First-principles data

At the ωB97M-V/C-PCM//B3LYP-D4 level, H₃PO₄-mediated aqueous-phase hydrolysis of the Si–N linkage in SiF-NH at one vertex of a cage-like silicon nitride cluster, Si₄(NH)₆, carrying H at its other vertices (3 additional explicit H₂O, etchant at 1 mol L⁻¹, associative reaction path) (remark: this method missed its lab check; ωB97M-V's Si-N barriers are far below those from measured etch rates) shows a ΔG‡ at 25 °C (maximum rise in G from the reactants or any prior minimum) of 33.7 kJ/mol and a log₁₀(k_TST/s⁻¹) per bond (25 °C, [etchant] = 1 M) of 6.9.

At the scalar-relativistic LDA level, an isolated neutral Br–La atom pair (lowest electronic state found, unrestricted calculation) (remark: unlike r2SCAN's) shows a net number of unpaired electrons at 0.35 Å of 0.00, a net number of unpaired electrons at 0.45 Å of 0.00, a net number of unpaired electrons at 1.3 Å of 2, a net number of unpaired electrons at 1.6 Å of 0.00, a net number of unpaired electrons at 1.8 Å of 0.00 and a net number of unpaired electrons at 2 Å of 0.00.

According to r²SCAN+rVV10, H₂O₂ adsorbed on a β-Si₃N₄(0001) surface terminated with 6.0 OH nm⁻² and 6.0 NH nm⁻² (molecular adsorption, coverage 0.67 nm⁻²) (remark: the surface is metastable, as it has a lower form) has a shortest hydrogen bond (O-H···O), adsorbate H to acceptor of 1.78 Å, a largest Δr(O–H) upon adsorption of 0.018 Å and a largest adsorption-induced change in O-O bond length of 0.002 Å.

At the HSE06 hybrid DFT level, wurtzite GaN with Zn on 4.17% of the cation sites and Zr on 4.17% of the cation sites (stress-free, one quasi-random Ga44Zn2Zr2N48 cell) (remark: the same calculation in r2SCAN+rVV10 missed its lab check) shows a basal-plane high-frequency permittivity ε_∞,11, 3 ∥ c of 5.21 and an electronic contribution-only relative permittivity ε_∞,33, 3 ∥ c of 5.37.

According to r²SCAN + transition-state theory with r²SCAN vibrations, Al vacancy in Al5Mo [R-3c] (remark: this method missed its lab check on diffusion in compounds) has a log10 D_defect (cm²/s) at 300 °C, in-plane (⊥ c) of -6.9.

At the r2SCAN meta-GGA level, C(Zr) in HfZrO₄ [No. 4] (alloy with ordered site occupancies) shows an unpaired electron number in the q = +4 state of 0.0, an unpaired electron number in the q = +3 state of 1, an unpaired electron number in the q = +1 state of 1, an unpaired electron number in the q = 0 state of 0.0, an unpaired electron number in the q = -2 state of 0.0 and an unpaired electron number in the q = -3 state of 1.

At the r2SCAN meta-GGA level, 3.5 N atoms per nm² between two hcp Ru(0001) crystals (stack given from the bottom upwards, close-packed rows aligned) (remark: an idealized interface) shows a ⟨q_Bader⟩ of interlayer N of -1.12 e and a shortest N-Ru contact of 2.02 Å.

At the PBE0-D3(BJ) level, gaseous ScF3 shows an electric dipole moment of 0.00 D, an E(HOMO) of -11.20 eV, a calculated ΔE_HOMO-LUMO of 8.62 eV, a ZPE of 14.9 kJ/mol, a molar entropy under standard conditions of pressure, 298 K of 298 J/(mol K) and a harmonic vibrational frequency of the most intense IR band of 723 cm⁻¹.